Simulation summary

r2SCAN meta-GGA gives Ta2RuRh (No. 12) a states at Fermi level with spin-orbit coupling of 0.54 per eV per atom and a cohesive energy with spin-orbit coupling of 7.00 eV/atom.
r2SCAN meta-GGA predicts that HfZrIn (I4mm) has a states at Fermi level with spin-orbit coupling of 0.45 per eV per atom.
r2SCAN meta-GGA predicts that Co3Ir (No. 47) has a states at Fermi level with spin-orbit coupling of 0.75 per eV per atom and a cohesive energy with spin-orbit coupling of 5.03 eV/atom.
r2SCAN meta-GGA predicts that Sc2Au2Zn15 (No. 166) has a states at Fermi level with spin-orbit coupling of 0.34 per eV per atom.
r2SCAN+rVV10 predicts that SrAuBi (No. 194) has a states at Fermi level with spin-orbit coupling of 0.03 per eV per atom.
r2SCAN+rVV10 gives La2AcSb3 (No. 71) a states at Fermi level with spin-orbit coupling of 0.08 per eV per atom.
r2SCAN meta-GGA predicts that Sc2MgSnC (P4/mmm) has a states at Fermi level with spin-orbit coupling of 0.09 per eV per atom.
r2SCAN+rVV10 predicts that Sr2AuP2 (No. 12) has a states at Fermi level with spin-orbit coupling of 0.03 per eV per atom.
r2SCAN meta-GGA gives Pd6PtGa2 (No. 69) a states at Fermi level with spin-orbit coupling of 0.46 per eV per atom.
r2SCAN meta-GGA gives PrMgSn (No. 62) (remark: 4f levels left out) a states at Fermi level with spin-orbit coupling of 0.40 per eV per atom.
r2SCAN meta-GGA predicts that FePt2Be (No. 123) has a states at Fermi level with spin-orbit coupling of 0.34 per eV per atom and a cohesive energy with spin-orbit coupling of 5.23 eV/atom.
r2SCAN meta-GGA gives HfNiAu (No. 63) a states at Fermi level with spin-orbit coupling of 0.31 per eV per atom.
r2SCAN meta-GGA gives Ba3RhAu (No. 11) a states at Fermi level with spin-orbit coupling of 0.44 per eV per atom.
r2SCAN meta-GGA gives MgIrGa3 (No. 11) a states at Fermi level with spin-orbit coupling of 0.27 per eV per atom.
r2SCAN meta-GGA gives PdRh3Te6 (R3) a states at Fermi level with spin-orbit coupling of 0.53 per eV per atom.
r2SCAN meta-GGA gives Ca2IrAu (No. 123) a states at Fermi level with spin-orbit coupling of 0.29 per eV per atom.
r2SCAN meta-GGA gives Sr6Pt2N (No. 14) a states at Fermi level with spin-orbit coupling of 0.47 per eV per atom.
r2SCAN meta-GGA predicts that Ti2FeNiIr2In2 (No. 115) has a states at Fermi level with spin-orbit coupling of 0.51 per eV per atom.
r2SCAN meta-GGA gives Sc2MgCu2Au2Al (No. 115) a states at Fermi level with spin-orbit coupling of 0.48 per eV per atom.
r2SCAN meta-GGA predicts that Hf2Pt9Ga (P4/mmm) has a states at Fermi level with spin-orbit coupling of 0.36 per eV per atom.
r2SCAN meta-GGA gives Ca3Pt2Au (No. 123) a states at Fermi level with spin-orbit coupling of 0.34 per eV per atom.
r2SCAN meta-GGA predicts that HfCuZn2 (No. 63) has a states at Fermi level with spin-orbit coupling of 0.56 per eV per atom and a cohesive energy with spin-orbit coupling of 3.41 eV/atom.
r2SCAN+rVV10 gives RbAgI3 (Cmc21) a states at Fermi level with spin-orbit coupling of 0.11 per eV per atom.
r2SCAN meta-GGA gives Pt4CuAl3 (No. 139) a states at Fermi level with spin-orbit coupling of 0.20 per eV per atom and a cohesive energy with spin-orbit coupling of 5.28 eV/atom.